Simulation summary

| formula | space group | case | functional | result |
|---|---|---|---|---|
| NbWMo₂Te₈ | P-6m2 | - | DFT-r2SCAN | density of states within about 0.4 eV of the Fermi level 0.295 states/eV per atom |
| Zn₃GeSb₄ | I-42m | neutral antisite antimony on the zinc sublattice (Sb_Zn) (site 1 of 2), 32 atoms per supercell | DFT-r2SCAN | density of states within about 0.4 eV of the Fermi level 0.361 states/eV per atom |
| Ga₂NAs | Pmc2₁ | neutral antisite arsenic on the gallium sublattice (As_Ga) (site 2 of 2), 32 atoms per supercell | OFR2 | density of states within about 0.4 eV of the Fermi level 0.038 states/eV per atom |
| AgAl5 | P4/mmm | - | DFT-HSE06 | density of states within about 0.4 eV of the Fermi level 0.323 states/eV per atom |
| La₂Rh₄NiAs₃ | C222 | lead substituting for arsenic (Pb_As) (4-fold site), 1 in every 9 substituted | DFT-r2SCAN | density of states within about 0.4 eV of the Fermi level 0.734 states/eV per atom; spin polarisation near the Fermi level -15.56 %; net spin moment of the cell 2.284 μB; largest spin moment on one atom 0.602 μB |
| Ba₂MgAg₂ | P4/mbm | - | DFT-r2SCAN | density of states within about 0.4 eV of the Fermi level 0.684 states/eV per atom |
| WSnS3Se | Pmm2 | Ga substituting for Sn (next to 6 S), 12.5% Ga | rVV10 | density of states within about 0.4 eV of the Fermi level 0.375 states/eV per atom |
| MgRuIrSn | F-43m | antimony substituting for tin (Sb_Sn), doped with 12.5% antimony | DFT (LDA) | density of states within about 0.4 eV of the Fermi level 0.415 states/eV per atom |
| delta-Pd₂Al₃ | P-3m1 | hafnium substituting for aluminum (Hf_Al) (6-fold site), 1 in every 27 substituted | DFT-HSE06 | density of states within about 0.4 eV of the Fermi level 0.204 states/eV per atom |
| MgCu5Ga2 | P4/mmm | - | DFT-PBEsol | density of states within about 0.4 eV of the Fermi level 0.254 states/eV per atom |
| Ti5WRu6 | Immm | - | DFT-HSE06 | density of states within about 0.4 eV of the Fermi level 0.389 states/eV per atom |
| LaRuGe | P4/nmm | - | DFT-HSE06 | density of states within about 0.4 eV of the Fermi level 0.580 states/eV per atom |
| TaSe2 | Cm | I substituting for Se (site 1 of 2), 1 in 24 | r2SCAN+D3(BJ) | density of states within about 0.4 eV of the Fermi level 0.502 states/eV per atom |
| V3P | I-4 | - | optB88-vdW | density of states within about 0.4 eV of the Fermi level 0.902 states/eV per atom |
| ScRhPt2 | P4/mmm | - | PBEsol+SOC | density of states within about 0.4 eV of the Fermi level 0.804 states/eV per atom |
| Co₄NiCu | P3m1 | iron substituting for cobalt (Fe_Co) (site 4 of 8), doped with 12.5% iron | r2SCAN+rVV10 | density of states within about 0.4 eV of the Fermi level 0.744 states/eV per atom; spin polarisation near the Fermi level -63.78 %; net spin moment of the cell 16.36 μB; largest spin moment on one atom 2.788 μB |